DFT results

Task: estimate the ωB97M-V/C-PCM//B3LYP-D4 result for H3PO4-mediated Al–N bond scission in aqueous [Al(OH)3–NH2]⁻ (cluster model for AlN in alkaline media) (microsolvated by 3 extra waters, 1 mol/L etchant, metal binds the entering ligand first) (remark: this method missed its lab check; the metal has fewer neighbors than in many solids, so may react far more easily than its film; the metal may hold too few waters; ωB97M-V's barriers on metals are below measured ones).
Answer: Gibbs energy barrier at 25 °C (largest rise from the reactants or any minimum reached first) 13.9 kJ/mol and log10 of the Eyring rate per bond in s⁻¹ (25 °C, 1 mol/L of etchant) 10.4

Task: estimate the r2SCAN+rVV10 result for a 5-atom Bi cluster supported on H-covered Ru(0001) (one full layer of H, all in fcc hollows) (energetically best arrangement flat on the substrate).
Answer: shortest Bi-Bi distance within the cluster 3.09 Å, shortest distance to a surface H atom 2.29 Å, net Bader charge on the cluster 1.34 e, net Hirshfeld spin moment on the cluster 0.0 μB and adhesion energy against the free cluster frozen in this shape (positive if bound) 7.30 eV